C-adsorbed NiSi(001) (MnP prototype, Si-terminated, one adsorbate atom per supercell), cut with its top layer 0.59 Å above the next (Ni) layer, 103 Å² surface cell by r2SCAN (remark: the bare face reconstructs in this cell) -> mean Ni–C bond distance across the interface between added atoms and substrate 2.06 Å, mean Si–C bond distance across the interface between added atoms and substrate 1.77 Å